Simulation summary

We ran ωB97M-V//r2SCAN+rVV10 on bis(cyclopentadienyl)dimethylhafnium adsorbed on a full inhibitor layer of acetylacetone (enol) (bound by Hacac + OH* → C5H7O2* + H2O; 3.3 per nm²), less one molecule per cell, on OH-terminated amorphous HfO2 (6.7 OH nm⁻²) (1.19 nm² periodic slab model) (remark: not checked against measurements; one patch of a glass that a learned potential made) and found that its molecular adsorption energy (negative if bound) is -0.72 eV.
We ran ωB97M-V//ωB97X-D3(BJ) on gaseous RhCl3 (name: rhodium trichloride) (remark: a ground state's spin is unsure) and found that its Rh 4d share of the extra electron's orbital in the relaxed anion is 74 %, its Cl 3p share of the extra electron's orbital in the relaxed anion is 25 % and its root-mean-square radius of the extra electron's orbital in the relaxed anion is 1.5 Å.